Simulation summary

formula, symmetry, theory, result
C2AS (Ca2Al2SiO7), "P21, no. 4", r2SCAN + spin-orbit coupling, valence-band spin-splitting energy 0.00 meV; magnitude of the conduction-band spin splitting 0.00 meV
SrAg6O4, "Pnna, no. 52", r2SCAN + spin-orbit coupling, valence-band spin-splitting energy 0.00 meV; α (VB spin splitting) 0.00 eV Å; magnitude of the conduction-band spin splitting 0.00 meV; SOC-induced spin-splitting parameter α (conduction band) 0.00 eV Å
CsLiCdP2O7, "Pmc21, no. 26", r2SCAN + spin-orbit coupling, valence-band spin-splitting energy 0.00 meV; magnitude of the conduction-band spin splitting 0.00 meV
yttrium orthoaluminate (YAlO3), "Cmcm, no. 63", r2SCAN + spin-orbit coupling, valence-band spin-splitting energy 0.00 meV; α (VB spin splitting) 0.00 eV Å; magnitude of the conduction-band spin splitting 0.00 meV; SOC-induced spin-splitting parameter α (conduction band) 0.00 eV Å
LiCaVO4, "Cmcm, no. 63", r2SCAN + spin-orbit coupling, valence-band spin-splitting energy 0.00 meV; α (VB spin splitting) 0.00 eV Å; magnitude of the conduction-band spin splitting 0.00 meV; SOC-induced spin-splitting parameter α (conduction band) 0.00 eV Å
Ca2CeThN4, P2/m, r2SCAN + spin-orbit coupling, valence-band spin-splitting energy 0.00 meV; α (VB spin splitting) 0.00 eV Å; magnitude of the conduction-band spin splitting 0.00 meV; SOC-induced spin-splitting parameter α (conduction band) 0.00 eV Å
C15H11BF2N2, C2/c, r2SCAN + spin-orbit coupling, valence-band spin-splitting energy 0.00 meV; α (VB spin splitting) 0.00 eV Å; magnitude of the conduction-band spin splitting 0.00 meV; SOC-induced spin-splitting parameter α (conduction band) 0.00 eV Å
monoclinic lithium boron nitride, -, r2SCAN + spin-orbit coupling, valence-band spin-splitting energy 0.00 meV; α (VB spin splitting) 0.00 eV Å; magnitude of the conduction-band spin splitting 0.00 meV; SOC-induced spin-splitting parameter α (conduction band) 0.00 eV Å